DFT results

Q: What does DFT (r2SCAN) give for magnesium silicon arsenide in Pna2_1, no. 33 (remark: without LO-TO splitting)?
A: The top zone-centre optical mode is 406 cm^-1.

Task: estimate the r2SCAN+rVV10 result for SnSTe in C2/m, no. 12.
Answer: density ρ 5.350 g/cm3, average nearest-neighbor distance 2.708 Å, lattice parameter a 13.36 Å, unit-cell parameter b 3.873 Å, length of lattice vector c 6.710 Å and cell angle beta (conventional cell) 95.36 deg

Task: estimate the DFT (PBEsol) result for Zn2SnSiAs4 in I-42m, no. 121.
Answer: formation enthalpy -0.15 eV atom⁻¹

Q: What does DFT (r2SCAN) give for MgIn2 in C2/c, no. 15 (remark: doubtful)?
A: The formation enthalpy is -0.07 eV atom⁻¹.

Q: What does DFT-LDA give for sodium hexafluorostannate in P-31m, no. 162 (keeping the Na2TiF6 lattice)?
A: The computed band gap is 5.30 eV.

Q: What does DFT (r2SCAN) give for InAl3P3Sb in P3m1 (remark: without LO-TO splitting)?
A: The top zone-centre optical mode is 451 cm^-1.

Task: estimate the Stillinger-Weber (force field) result for ZnHgTe2 in P3m1 (+3% biaxial strain in the (11-20) plane, other dimensions held).
Answer: elastic strain energy 17.90 meV atom⁻¹ and average in-plane stress (tensile positive) 2.981 GPa

Task: estimate the DFT (PBEsol) result for HgAs4Sb4S in R3m, no. 160.
Answer: volume 30.5 Å^3/atom

Task: estimate the hybrid DFT (HSE06) result for CrW2CN2 in C2 (at 5 GPa).
Answer: density of electronic states g(E) within roughly 0.2 eV on either side of the Fermi level 0.184 states/eV per atom, spin polarisation in the vicinity of the Fermi level 68.31 % and largest on-site spin moment 2.242 Bohr magnetons

Q: What does DFT (r2SCAN) give for ordered Sn0.25Si0.375Ge0.375 in Pm, no. 6 (under uniaxial strain of +2% in the [001] direction)?
A: The lowest optical phonon frequency at Γ (imaginary shown as negative) is 49.82 cm^-1.

Q: What does hybrid DFT (HSE06) give for GaP2 in Pa-3, no. 205?
A: The volume is 17.8 Å^3/atom.

Task: estimate the DFT (r2SCAN) result for W3Ru in Pm-3m, no. 221.
Answer: density of electronic states g(E) within roughly 0.2 eV on either side of the Fermi level 0.912 states/eV per atom, average electron speed at the Fermi level 6.025 10⁵ m/s, Drude plasma energy ħω_p averaged over directions 8.079 eV and (ρλ)_avg over directions 5.197 10⁻¹⁶ Ω m²

Q: What does WC give for GaAl6N3As4 in R3m, no. 160 (keeping the GaAl6N3P4 lattice)?
A: The density of electronic states g(E) within roughly 0.4 eV on either side of the Fermi level is 0.097 states/eV per atom.

Task: estimate the PET-MAD-S 1.6 (machine-learned potential) result for Ga2InAsSb2 in Imm2, no. 44 (under uniaxial strain of +4.5% in the [001] direction).
Answer: volume 29.2 Å^3/atom

Q: What does DFT (PBEsol) give for BeHg4S4Se in R3m, no. 160?
A: The volume is 23.7 Å^3/atom.

Q: What does PET-OMat-S (machine-learned potential) give for BaSr2NiO4 in C2/c, no. 15?
A: The polycrystalline shear modulus in the Voigt-Reuss-Hill approximation is 37.09 GPa, the aggregate Young's modulus Y (VRH) is 95.77 GPa, the largest normal-mode wavenumber at the simulation cell's Brillouin-zone center is 596.8 cm^-1, the ΔE_mix vs. R-3c Ba3NiO4 and R-3c Sr3NiO4 is 20.16 meV atom⁻¹, the isotropic Poisson ratio (VRH) is 0.291 and the polycrystalline longitudinal sound velocity is 4.879 km s⁻¹.